Simulation summary

compound & symmetry & case & functional & remark & result \\
\hline
Pca2_1 Hf0.5Zr0.5O2 (001) slab in vacuum (6 cation layers) & - & polar axis c, Hf and Zr in alternate planes, at +3% biaxial strain, with 1 × (OH⁻ added on the positive face and H⁺ added on the negative face) per 28 Å² cell & r²SCAN on r²SCAN+rVV10 geometries & not checked against measurements; includes the effect of the field from its faces' net charge & excess energy per surface area (mean of both faces, relative to the equally strained crystal and free H2O at 0 K) 1.239 J/m²; energy relative to the bulk monoclinic (P21/c) phase without strain and free H2O at 0 K 483.4 meV per cation \\
InGaZnO4 & P2/m & Cr on Ga's site, Ga and Zn ordered in rows, charge +2, spin 1/2, about Cs symmetry, nucleus: Cr with 5 O at 1.63 to 2.15 Å, part of the defect and with the most spin & HSE06 & transition-metal guests' couplings missed their lab check; the orbital term is left out, and may be large & smallest-magnitude principal value of the ⁵³Cr hyperfine tensor -0.60 MHz; intermediate-magnitude principal value of the ⁵³Cr hyperfine tensor -2.78 MHz; ⁵³Cr hyperfine tensor eigenvalue with the largest absolute value 79.4 MHz; core-polarization correction to the Fermi-contact hyperfine coupling of chromium-53 56.8 MHz \\
scission of surface-bound CH2C into surface-bound CH2 and a carbon adatom on the N/Ti termination of TiN(100) & - & - & optB88-vdW//rev-vdW-DF2 & the same calculation in rev-vdW-DF2 missed its lab check; the surface itself rearranges; only an estimate, as no saddle converged; the top lies below the separated reactants or products & activation barrier relative to the adsorbed reactant 1.70 eV \\
initially unpassivated molybdenum (110) surface with chlorine adsorbed to an areal density of 4.8 atoms/nm² & - & reaction 1/2 Cl2(g) → Cl(surface), 0.84 nm² supercell & RPBE//r²SCAN+rVV10 & r2SCAN+rVV10 missed its lab check & average reaction energy from zero to this coverage -2.52 eV; interval-averaged reaction energy (coverage from 3.6/nm² to the current coverage) -2.41 eV \\
outward diffusion of O at the Ni/Si-terminated NiSi(111) surface & - & axes b < a < c, 1.3 O atoms/nm², from its most stable site up to 2.15 Å deep to that on the surface & RPBE + harmonic transition-state theory on rescaled rev-vdW-DF2 geometries and vibrations & not checked against measurements; a host atom moved far off its site; metastable, as a structure with a displaced host atom lies over 1 eV lower; rough, as the saddle is mainly a motion of other atoms; the saddle leads to a state with a displaced host atom & log₁₀(k/s⁻¹) at 200 °C 12.4; log₁₀(k/s⁻¹) at 300 °C 12.5; log₁₀(k/s⁻¹) at 400 °C 12.6 \\
Zn(C2H5)(acac) surface species on the (111) facet of Ir & - & acac: acetylacetonate & RPBE//rev-vdW-DF2 & the same calculation in rev-vdW-DF2 missed its lab check & adsorbate binding energy (negative = attractive) -0.04 eV; reaction energy to form it from solid zinc and gaseous CH4, H2O and H2 7.75 eV \\
gas-phase reaction PEt3 → PEt2 + Et & - & - & ωB97M(2)//PBE0-D3(BJ) & - & DH_298 (bond dissociation enthalpy) 303.6 kJ mol⁻¹ \\
ordered Ge0.25Si0.75 & P-4m2, #115 & substitutional sodium on the germanium site (Na_Ge), ordered alloy & r2SCAN & - & nearest-neighbour Na–Si distance, charge state +1 2.68 Å; distance of the Na atom from the lattice site, charge +1 0.78 Å; nearest-neighbour Na–Si distance, charge state 0 2.76 Å; distance of the Na atom from the lattice site, charge 0 1.02 Å \\